TaN (P-6m2, No. 187), Ar_i migration, Ar substitutional on a N site by kick-out in the ground state, highest saddle of [001] migration, Ar coordinated by 3 N + 6 Ta by r²SCAN => shortest Ar-N distance 2.08 Å, shortest Ar-Ta distance 2.34 Å, distance of Ar from the nearest ideal N site 1.70 Å, length of Ar's hop 2.18 Å